First-principles data

diamond-cubic Ge (Fd-3m), O–C complex (O_i–C_Ge), at the measured lattice, charge 0, atom: Ge with 1 O at 1.77 Å, 1 C at 2.05 Å and 2 Ge at 2.49 Å, 1.8 Å from the defect
functional: HSE06 ΔSCF on r2SCAN geometries
remark: such values missed their lab check; one k-point can split like atoms by about 0.3 eV; it made Ge-O's shifts about four times too small
Ge 2p core-electron binding energy shift (ΔCEBE) relative to the pristine lattice: 0.56 eV